First-principles data

We ran transition-state theory on r2SCAN+rVV10 on tetrakis(dimethylamido)hafnium adsorbed on a full inhibitor layer of CF3COOH (bound by CF3COOH + OH* → C2O2F3* + H2O; 3.4 per nm²), less one molecule per cell, on amorphous SiO2 with 4.1 OH per nm² (1.45 nm² cell, gas at 10 Pa) (remark: not checked against measurements; one patch of a glass that a learned potential made; the slab has a lower form; with estimated vibrations) and found that its common logarithm of the fraction of sites occupied by the intact molecule at equilibrium at 250 °C, disregarding reactions is -9.4.

When MoO2Cl2 adsorbed on a full inhibitor layer of bis(dimethylamino)dimethylsilane (bound by SiMe2(NMe2)2 + H* → SiC4H12N* + C2H7N; 1.8 per nm²) on amorphous Al2O3 surface with an OH density of 7.2 nm⁻² (1.11 nm² surface unit cell, gas-phase pressure of 10 Pa) is calculated with transition-state theory on optB88-vdW//r2SCAN+rVV10 (remark: not checked against measurements; one patch of a glass that a learned potential made; the slab has a lower form; with estimated vibrations), the common logarithm of the fraction of sites occupied by the intact molecule at equilibrium at 400 °C, disregarding reactions is -2.9.

When WCl5 adsorbed on a full inhibitor layer of acetylacetone (enol) (bound by Hacac → C5H7O2* + ½ H2; 2.7 per nm²) on clean W(110) surface (1.48 nm² surface unit cell, gas-phase pressure of 10 Pa) is calculated with transition-state theory on optB88-vdW//r2SCAN+rVV10 (remark: not checked against measurements; the adsorbed precursor is ionized, so this holds only at about one per cell; with estimated vibrations), the common logarithm of the fraction of sites occupied by the intact molecule at equilibrium at 400 °C, disregarding reactions is -5.9.

We ran transition-state theory on rev-vdW-DF2//r2SCAN+rVV10 on MoCl5 adsorbed on a full inhibitor layer of methanesulfonic acid (bound by MeSO3H + NH2* → CH3SO3* + NH3; 3.4 per nm²) on a-Si3N4 with 4.3 NH2/nm² and 4.3 NH/nm² (1.16 nm² surface unit cell, gas-phase pressure of 10 Pa) (remark: not checked against measurements; one patch of a glass that a learned potential made; the slab has a lower form; with estimated vibrations) and found that its common logarithm of the fraction of sites occupied by the intact molecule at equilibrium at 400 °C, disregarding reactions is -10.4.

We ran transition-state theory on ωB97M-V//r2SCAN+rVV10 on (cyclopentadienyl)tris(dimethylamido)hafnium adsorbed on a full inhibitor layer of 2,2,6,6-tetramethyl-3,5-heptanedione (enol) (bound by Hthd + OH* → C11H19O2* + H2O; 1.7 per nm²) on amorphous HfO2 surface with an OH density of 6.7 nm⁻² (1.19 nm² surface unit cell, gas-phase pressure of 10 Pa) (remark: not checked against measurements; one patch of a glass that a learned potential made; with estimated vibrations) and found that its common logarithm of the fraction of sites occupied by the intact molecule at equilibrium at 250 °C, disregarding reactions is -7.6.

When bis(ethylcyclopentadienyl)ruthenium adsorbed on a full inhibitor layer of ethanol (bound by EtOH → C2H5O* + ½ H2; 4.7 per nm²) on bare Cu(111) (1.48 nm² cell, gas at 10 Pa) is calculated with transition-state theory on r2SCAN+rVV10 (remark: not checked against measurements; with estimated vibrations), the common logarithm of the fraction of sites occupied by the intact molecule at equilibrium at 250 °C, disregarding reactions is -9.6.

We ran transition-state theory on optB88-vdW//r2SCAN+rVV10 on tetrakis(dimethylamido)molybdenum adsorbed on a full inhibitor layer of acetic acid (bound by AcOH → C2H3O* + O* + ½ H2; 3.9 per nm²) on bare Mo(110) (1.54 nm² cell, gas at 10 Pa) (remark: not checked against measurements; the adsorbed precursor is ionized, so this holds only at about one per cell; with estimated vibrations) and found that its common logarithm of the fraction of sites occupied by the intact molecule at equilibrium at 250 °C, disregarding reactions is -2.3.

When MoO2Br2 adsorbed on a full inhibitor layer of butanethiol (bound by BuSH → C4H9S* + ½ H2; 5.6 per nm²), less one molecule per cell, on bare TiN(100) (1.78 nm² cell, gas at 10 Pa) is calculated with transition-state theory on optB88-vdW//r2SCAN+rVV10 (remark: not checked against measurements; it binds more strongly between the inhibitors; its electronic state is in doubt; rates may be too high at low temperature; the reference layer relaxed to a lower form; with estimated vibrations), the common logarithm of the fraction of sites occupied by the intact molecule at equilibrium at 400 °C, disregarding reactions is -9.7.

We ran transition-state theory on rev-vdW-DF2//r2SCAN+rVV10 on HfCl4 adsorbed on a full inhibitor layer of butanal (bound by butanal → C4H7O* + ½ H2; 3.8 per nm²) on bare Ru(0001) (1.57 nm² cell, gas at 10 Pa) (remark: not checked against measurements; it binds more strongly between the inhibitors; with estimated vibrations) and found that its common logarithm of the fraction of sites occupied by the intact molecule at equilibrium at 250 °C, disregarding reactions is -9.4.